DFT results

Calculations on SnZn₂Mg₂SiO₈ in No. 44 with r²SCAN yield a highest zone-centre vibration of the computed cell of 790.5 cm⁻¹ and an energy of mixing from Mg4SnSiO8 and Zn4SnSiO8 in the F-43m structure of -3.257 meV/atom. Calculations on a Hg₃O₂Cl₂(001) slab in No. 14 (16.0 Å thick film) with PBE+D4 (remark: doubtful: it includes the strain energy of another functional's geometry) yield a surface energy of 0.64 J/m2. Calculations on As₂S₃ in No. 62 with GLLB-SC yield a mean electron effective mass of 0.38 m_e. Calculations on Al₅Co₂ in No. 194 with PBEsol (remark: doubtful: the average over energy may be far from the value at the Fermi level itself, and can even change the other way) yield a density of states within about 0.4 eV of the Fermi level of 0.286 states/eV per atom.